Formula  Space group  System  Functional  Remark  Equilibrium activation energy of diffusion by N vacancies, from its most stable site (Ta-rich) [eV]  Equilibrium activation energy of diffusion by N vacancies, from its most stable site (N-rich) [eV]
tantalum mononitride (TaN)  P-6m2, No. 187  Fe in solid solution, chemical potentials bounded by the elemental phases or spontaneous vacancy formation, competing compounds not considered  optB86b-vdW on r2SCAN geometries  the same calculation in r2SCAN missed its lab check; may not be converged with the cell's size; this route is in doubt  7.40  15.41